Computed values

At the DFT (PBE) level, SmH3O3 (space group P6_3/m, hexagonal) (remark: doubtful) shows a density of states within about 0.4 eV of the Fermi level of 0.739 states/eV per atom and a spin polarisation near the Fermi level of 99.99 %.
At the DFT-LDA level, Mo3Ru3Al5 (space group Cm) shows a density of states within about 0.4 eV of the Fermi level of 0.718 states/eV per atom.
According to AM05, Mn2Na2PAs (space group P4mm, tetragonal) (no spin) has a density of states within about 0.4 eV of the Fermi level of 0.958 states/eV per atom.
At the DFT (PBEsol) level, Fe3N4 (space group Fd-3m, cubic) (on the lattice of Fe3O4) shows a density of states within about 0.4 eV of the Fermi level of 0.693 states/eV per atom, a spin polarisation near the Fermi level of -16.93 % and a largest spin moment on one atom of 2.498 μB.